Simulation summary

isolated Mg⁰–Ba⁰ atom pair, lowest state found, a positive value means Ba is the positive end of the dipole | scalar-relativistic r2SCAN | μ(R = 1.1 Å) 5.12 D | μ(R = 1.2 Å) 4.93 D | μ(R = 1.3 Å) 4.74 D | μ(R = 1.4 Å) 4.81 D | μ(R = 1.5 Å) 5.02 D | μ(R = 1.6 Å) 5.30 D